Computed values

| formula | symmetry | theory | volume [Å³/atom] |
|---|---|---|---|
| La4CoPd | No. 10 | DFT-PBEsol | 28.9 |